Calculated properties

r2SCAN+rVV10 gives ZrIr2SSe5 (Cm) (at 3 GPa) an atomic volume of 20.1 Å3/atom.

DFT-r2SCAN predicts that TaNbRu₂ (Imma) has an atomic volume of 15.8 Å3/atom.

optB88-vdW predicts that SrTe (P63/mmc) (at 6 GPa) (remark: without LO-TO splitting) has a highest phonon wavenumber at q = 0 (without LO–TO splitting) of 190 cm⁻¹.

Measurements on unstrained Se (trigonal, P3121) find a highest zone-centre phonon of 237 cm⁻¹ (A1 Raman). rev-vdW-DF2 gives t-Se (+4.5% biaxial strain parallel to (0001)) (remark: without LO-TO splitting) a highest phonon wavenumber at q = 0 (without LO–TO splitting) of 205 cm⁻¹.